DFT results

Within hybrid DFT (HSE06), a neutral antimony interstitial in Ga$_6$PAs$_2$Sb$_3$ [Cm] (36-atom cell) is found to have a theoretical widest gap near the Fermi level of 0.447 eV and a theoretical gap between filled and empty levels of 0.000 eV.
Ba$_4$SbBr$_5$(110) [C2/m] (14.2 Å film) was studied in HSE12, where its theoretical band gap equals 2.3 eV.
Within hybrid DFT (HSE06), Sr$_3$SiO(001) [Pnma] (14.1 Å film) is found to have an electron affinity of 1.5 eV.
Within MACE-MPA-0 (machine-learned potential), osmium substituting for iron in alpha-FeSi$_2$ (1 in 8) is found to have a substitution energy of 0.5 eV.
Ga$_4$V$_2$Ca [I4/mmm] was studied in PET-OMAD-S (machine-learned potential), where its volume equals 16 Å³ per atom.
HfNbCrN3 [C2/m] was studied in DFT-PBEsol (remark: not the ground state), where its mean distance from Nb to its 6 nearest neighbours equals 2.196 Å.
Within revTPSS, Si(110) [P2$_1$/m] (9.7 Å film, hydrogen-capped) is found to have an electron affinity of 3.7 eV.
Within DFT (r2SCAN), boron substituting for nitrogen in Z phase (CrNbN) (1 in 8) is found to have a density of states within about 0.4 eV of the Fermi level of 0.380 states/eV per atom.